DFT results

With r2SCAN+rVV10, we obtain for amorphous P12Ge11As9Se68 (remark: a learned potential made the glass) a harmonic heat capacity (500 K) of 0.337 J/(g K) and a harmonic heat capacity (600 K) of 0.339 J/(g K).